DFT results

Lu/Nb co-substituted Pca2₁ ZrO2 (Lu on 12.5% of cation sites, Nb on 12.5% of cation sites), 0 GPa, Zr24Lu4Nb4O64 quasirandom supercell, single configuration
functional: DFT-r2SCAN
remark: not checked against measurements
mean optical permittivity: 5.11